ZnAs2 in P21/c was studied in AMSET without the carriers' screening of phonons (r2SCAN's bands fitted to HSE06's, with spin-orbit coupling), where its AMSET-calculated mobility at 600 K for an electron concentration of 10¹⁹ cm⁻³ equals 177 cm²/(V s).

Within AMSET without the carriers' screening of phonons (r2SCAN's bands fitted to HSE06's, with spin-orbit coupling), As2S3 in Pnma is found to have an AMSET-calculated mobility at 600 K for an electron concentration of 10¹⁹ cm⁻³ of 16 cm²/(V s).

Within AMSET without the carriers' screening of phonons (r2SCAN's bands fitted to HSE06's, with spin-orbit coupling), Cd4ZnTe5 in R3m is found to have an AMSET-calculated mobility at 600 K for an electron concentration of 10¹⁹ cm⁻³ of 144 cm²/(V s).